optB88-vdW//rev-vdW-DF2 gives SiH overlayer on Ni(111) (0.85 nm² cell) (remark: not checked against measurements) an E_form per adsorbate (mean, 1.2 nm⁻², reference states SiH4(g), H2(g)) of -1.12 eV, an E_form per adsorbate (mean, 4.7 nm⁻², reference states SiH4(g), H2(g)) of -1.14 eV, an E_form per adsorbate (mean, 7.1 nm⁻², reference states SiH4(g), H2(g)) of -1.13 eV, an E_form per adsorbate (mean, 9.4 nm⁻², reference states SiH4(g), H2(g)) of -1.12 eV, an E_form per adsorbate (mean, 11.8 nm⁻², reference states SiH4(g), H2(g)) of -0.94 eV and an E_form per adsorbate (mean, 18.9 nm⁻², reference states SiH4(g), H2(g)) of 0.03 eV.
r2SCAN+rVV10//rev-vdW-DF2 gives the SiH3* adlayer on Si-terminated ZrSi2(021) (cell axes c < a < b) (0.92 nm² cell) (remark: not checked against measurements) an E_form per adsorbate (mean, 1.1 nm⁻², reference states SiH4(g), H2(g)) of -1.24 eV, an E_form per adsorbate (mean, 2.2 nm⁻², reference states SiH4(g), H2(g)) of -1.17 eV, an E_form per adsorbate (mean, 3.3 nm⁻², reference states SiH4(g), H2(g)) of -0.98 eV, an E_form per adsorbate (mean, 4.4 nm⁻², reference states SiH4(g), H2(g)) of -0.90 eV, an E_form per adsorbate (mean, 5.5 nm⁻², reference states SiH4(g), H2(g)) of -0.84 eV and an E_form per adsorbate (mean, 6.6 nm⁻², reference states SiH4(g), H2(g)) of -0.77 eV.
optB88-vdW//rev-vdW-DF2 predicts that the Si/Ti-terminated (131) surface of C54-type TiSi2 with an adsorbed N(CH3)2 layer (lattice constants a < b < c) (1.11 nm² cell) (remark: not checked against measurements) has an average formation energy per adsorbate at a coverage of 0.9 nm⁻², relative to gas-phase CH4, NH3 and H2 of 0.57 eV, an average formation energy per adsorbate at a coverage of 1.8 nm⁻², relative to gas-phase CH4, NH3 and H2 of 0.55 eV, an average formation energy per adsorbate at a coverage of 2.7 nm⁻², relative to gas-phase CH4, NH3 and H2 of 0.53 eV, an average formation energy per adsorbate at a coverage of 3.6 nm⁻², relative to gas-phase CH4, NH3 and H2 of 0.68 eV, an average formation energy per adsorbate at a coverage of 4.5 nm⁻², relative to gas-phase CH4, NH3 and H2 of 0.84 eV and an average formation energy per adsorbate at a coverage of 5.4 nm⁻², relative to gas-phase CH4, NH3 and H2 of 1.05 eV.
r2SCAN+rVV10//rev-vdW-DF2 gives NH adsorbed on Si-terminated tetragonal MoSi2(112) (1.24 nm² cell) (remark: not checked against measurements) an E_form per adsorbate (mean, 0.8 nm⁻², reference states NH3(g), H2(g)) of -0.60 eV, an E_form per adsorbate (mean, 2.4 nm⁻², reference states NH3(g), H2(g)) of -0.61 eV and an E_form per adsorbate (mean, 4.8 nm⁻², reference states NH3(g), H2(g)) of -0.56 eV.